Calculated properties

compound & case & theory & remark & difference in gas-referenced transition-state energy between the covered and clean surfaces (covered − clean) [eV] \\
\hline
MoO$_{2}$I* dissociation to MoOI* + O* on O/Mo(110) with an initial coverage of 6.2 O atoms/nm² & supercell area of 1.12 nm² & rev-vdW-DF2 & this method missed its lab check on clean surfaces' barriers; the layer rearranges into a higher form than its reference, and a lower one may exist; the clean surface's value is doubtful & 1.65 \\
reaction Ru(dmbd)(CO)3* + O* → Ru(dmbd)(CO)2* + CO2* on Ru(0001) precovered with 7.5 O per nm² & 1.59 nm² cell, dmbd: 2,3-dimethylbutadiene & RPBE//rev-vdW-DF2 & the barrier may be too high, as the path starts above the reactants' lowest state; only an estimate, as no saddle converged; the clean surface's cell may differ in width; the clean surface's value is doubtful & 3.19 \\
reaction SiH4* + Cl* → SiH3* + HCl* on Co/Si-terminated CoSi(100) precovered with 8.5 Cl per nm² & supercell area of 1.17 nm² & rev-vdW-DF2 & this method missed its lab check on clean surfaces' barriers; the barrier may be too high, as the path starts above the reactants' lowest state; the surface itself rearranges; the layer rearranges into a higher form than its reference, and a lower one may exist; it binds differently on the clean surface & 3.57 \\
the reaction MoO2Br2* → MoO2Br* + Br* on Si-terminated tetragonal MoSi2(112) precovered with 12.1 O per nm² & 1.24 nm² cell & r2SCAN+rVV10//rev-vdW-DF2 & the same calculation in rev-vdW-DF2 missed its lab check on clean surfaces' barriers; the layer has a lower arrangement that the search missed; the surface itself rearranges; the layer rearranges into a higher form than its reference, and a lower one may exist; may include a further rebuilding of the surface; it binds differently on the clean surface & 3.18 \\
reaction CHC* → CH* + C* on Al/Sc-terminated Al3Sc(111) precovered with 13.8 N per nm² & supercell area of 1.16 nm² & optB88-vdW//rev-vdW-DF2 & the same calculation in rev-vdW-DF2 missed its lab check on clean surfaces' barriers; the layer has a lower arrangement that the search missed; the barrier may be too high, as the path starts above the reactants' lowest state; the surface itself rearranges; counts from the reactant's rearranged layer; the top may be too high, as its layer is in a higher form than the reactant's; the layer is metastable & 2.01 \\
reaction Rh(acac)(cod)* → Rh(cod)* + acac* on Rh(111) precovered with 5.7 NH per nm² & 1.57 nm² cell, acac: acetylacetonate, cod: 1,5-cyclooctadiene & optB88-vdW//rev-vdW-DF2 & the same calculation in rev-vdW-DF2 missed its lab check on clean surfaces' barriers; it binds differently on the clean surface; the clean surface's value is doubtful & 2.07 \\
dissociation of SiH$_{2}$Cl$_{2}$* into SiH$_{2}$Cl* and Cl* on the Si-terminated CoSi$_{2}$(111) surface precovered with 16.1 Si atoms/nm² & supercell area of 1.12 nm² & r2SCAN+rVV10//rev-vdW-DF2 & the same calculation in rev-vdW-DF2 missed its lab check on clean surfaces' barriers; the clean surface was searched harder than the layer; it binds differently on the clean surface & -0.04 \\
the reaction NH3* → NH2* + H* on Ir(111) precovered with 1.9 acac per nm² & 1.61 nm² cell, acac: acetylacetonate & RPBE//rev-vdW-DF2 & the clean surface's cell may differ in width & 0.11 \\
reaction Cu(acac)2* → Cu(acac)* + acac* on Al-terminated θ-CuAl2(001) precovered with 2.7 C2H5 per nm² & 1.83 nm² cell, acac: acetylacetonate & r2SCAN+rVV10//rev-vdW-DF2 & the same calculation in rev-vdW-DF2 missed its lab check on clean surfaces' barriers; the saddle has no imaginary mode on a rigid slab; the surface itself rearranges; the clean surface's value is doubtful; it binds differently on the clean surface & 0.04 \\
reaction AlH3(N(CH3)3)* → AlH3* + N(CH3)3* on Al/Ni-terminated NiAl(110) precovered with 3.7 (Cp) per nm² & supercell area of 1.64 nm² & r2SCAN+rVV10//rev-vdW-DF2 & the same calculation in rev-vdW-DF2 missed its lab check on clean surfaces' barriers; only an estimate, as no saddle converged; the clean surface's cell may differ in width; the clean surface's value is doubtful & 1.12 \\
reaction Ni(tmeda)Cl2* → Ni(CH3N(CH2)CH2CH2N(CH3)CH3)Cl2* + H* on Ni/Si-terminated NiSi(111) precovered with 2.6 Si per nm² & 1.54 nm² cell, tmeda: tetramethylethylenediamine & optB88-vdW//rev-vdW-DF2 & the same calculation in rev-vdW-DF2 missed its lab check on clean surfaces' barriers; it binds differently on the clean surface & 0.61 \\
reaction cyclo[CCCHCHCH]* → CHCHCHCC* on Al-terminated RuAl(100) precovered with 5.6 Cl per nm² & supercell area of 1.07 nm² & rev-vdW-DF2 & this method missed its lab check on clean surfaces' barriers; the search may have missed a lower arrangement of the layer & 0.38 \\
SiI$_{2}$(a) → SiI(a) + I(a) on Si-terminated C54-TiSi$_{2}$(111) with 17.6 atoms/nm² of predeposited Si & supercell area of 1.36 nm² & rev-vdW-DF2 & this method missed its lab check on clean surfaces' barriers; the layer has a lower arrangement that the search missed; the surface itself rearranges; the layer rearranges into a lower form than its reference; the search may have missed a lower arrangement of the layer; the clean surface's value is doubtful & -0.82 \\